First-principles data

- Sb₂OSSe (C2/m, no. 12), freestanding sheet, 1 layer thick: HSE06+D3 valence band maximum below the vacuum level 5.63 eV
- (110) monoclinic Ba$_{2}$Hf$_{3}$O$_{8}$ surface (C2/m, monoclinic), 17.1 Å film: AM05 valence band maximum below the vacuum level 4.58 eV
- rhombohedral Pt$_{3}$PdS$_{8}$ (R-3m, rhombohedral), 2D slab, 2 layers: HLE17 valence band maximum below the vacuum level 7.57 eV
- SnGeSe4 (P2/m), sheet, 2 layers: r²SCAN+rVV10 valence band maximum below the vacuum level 6.07 eV
- (100) tetragonal Ga$_{4}$NPAs$_{2}$ surface (I-42m, tetragonal), 13.3 Å film: HISS valence band maximum below the vacuum level 5.00 eV
- (001) monoclinic CsAgS$_{3}$ surface (C2/c, monoclinic), 10.3 Å film: r²SCAN+D3(BJ) valence band maximum below the vacuum level 4.74 eV
- (100) orthorhombic MgPb$_{2}$SSe$_{2}$ surface (Imm2, orthorhombic), 10.2 Å film: r²SCAN+SOC valence band maximum below the vacuum level 4.27 eV
- monoclinic InGa$_{2}$Te$_{3}$ (Cm, monoclinic), 2D slab, 1 layer: HSE06+D3(BJ) valence band maximum below the vacuum level 5.45 eV
- CdZnS2 (Pmc21), (010) surface, 20.6 Å film: LDA valence band maximum below the vacuum level 5.92 eV
- (110) tetragonal calcium squarate surface (I4$_{1}$/amd, tetragonal), 9.7 Å film: rVV10 valence band maximum below the vacuum level 6.89 eV
- (11-20) trigonal BaV$_{2}$F$_{6}$ surface (P-31m, trigonal), 8.3 Å film: HISS (remark: not the ground state) valence band maximum below the vacuum level 5.33 eV
- (11-20) trigonal KNaCu$_{2}$Te$_{2}$ surface (P-3m1, trigonal), 11.0 Å film: GGA-PBEsol valence band maximum below the vacuum level 4.11 eV
- PtSe$_{4}$, 2D slab: HSE06 valence band maximum below the vacuum level 5.27 eV
- In2AlNAs2 (I-4m2), (100) surface, 5.9 Å film: optPBE-vdW valence band maximum below the vacuum level 4.82 eV
- (010) monoclinic YCuSTe surface (P2$_{1}$/c, monoclinic), 7.4 Å film: HISS+SOC valence band maximum below the vacuum level 5.64 eV
- monoclinic Hf$_{2}$Sn$_{3}$Se$_{10}$ (C2/m, monoclinic), 2D slab, 1 layer: HSE06+D3(BJ) valence band maximum below the vacuum level 6.38 eV
- HgS (Pmmn), (100) surface, 8.4 Å film: GGA-PBEsol valence band maximum below the vacuum level 5.78 eV [experiment: HgS (phase not stated): ionisation energy 5.9 eV (photoelectric threshold)]
- ZrS$_{2}$I$_{2}$, As$_{S}$ (site 2 of 2) in a sheet, 1 in 12: GGA-PBEsol valence band maximum below the vacuum level 5.37 eV
- Zr$_{6}$PS$_{9}$Te$_{2}$, 2D slab, middle pair: GGA-PBEsol valence band maximum below the vacuum level 5.67 eV
- Rb4IrO4 (I4/m), (100) surface, 12.2 Å film: HISS (remark: not the ground state) valence band maximum below the vacuum level 2.76 eV
- (100) tetragonal PbSnSe$_{2}$ surface (P4/nmm, tetragonal), 8.5 Å film: mBEEF valence band maximum below the vacuum level 4.69 eV
- LiAlSe2 (Pna21), (010) surface, 8.3 Å film: r²SCAN valence band maximum below the vacuum level 6.46 eV
- MnTeMoO$_{6}$, N$_{O}$ (3-fold site) in a sheet, 1 in 24: r²SCAN (remark: not the ground state; doubtful) valence band maximum below the vacuum level 6.37 eV
- (100) tetragonal Sr$_{2}$Sb$_{2}$Te surface (I4/mmm, tetragonal), 8.6 Å film: r²SCAN valence band maximum below the vacuum level 4.37 eV
- In2Ga2S3Se (Cm), sheet, 2 layers: SCAN (remark: doubtful) valence band maximum below the vacuum level 6.25 eV
- (010) orthorhombic Bi$_{2}$SSe$_{2}$ surface (Pnma, orthorhombic), 6.1 Å film: HSE12 valence band maximum below the vacuum level 5.63 eV
- (11-20) hexagonal cesium vanadium trichloride surface (P6$_{3}$/mmc, hexagonal), 7.2 Å film: HSEsol (remark: not the ground state) valence band maximum below the vacuum level 4.64 eV
- (010) monoclinic Ga$_{4}$BNP$_{4}$ surface (Cm, monoclinic), 7.2 Å film: WC valence band maximum below the vacuum level 5.09 eV
- (100) orthorhombic BaYNO surface (Pca2$_{1}$, orthorhombic), 7.1 Å film: GGA-PBEsol valence band maximum below the vacuum level 2.62 eV
- (100) monoclinic MgMnBi$_{2}$S$_{4}$Br$_{2}$ surface (C2/m, monoclinic), 12.5 Å film: GGA-PBEsol (remark: not the ground state) valence band maximum below the vacuum level 3.99 eV
- scandium thiophosphate, Sn$_{Sc}$ in a sheet, 1 in 6: HSEsol (remark: doubtful) valence band maximum below the vacuum level 6.13 eV
- HfSnSe4 (P21/m), sheet, 2 layers: MS-B86bl valence band maximum below the vacuum level 5.82 eV